r²SCAN run on bare AlN(10-10) surface, recoil ejection of Al from the surface, 0.93 nm² slab at 0 K, Al launched along the outward normal from 0.21 Å below the top atom, 3 bonds to substrate N finished: mean length of its Al-N bonds to the surface (before the kick) = 1.81 Å, Bader charge of the kicked Al (before the kick) = 2.32 e, mean Bader charge of the N bonded to it (before the kick) = -2.37 e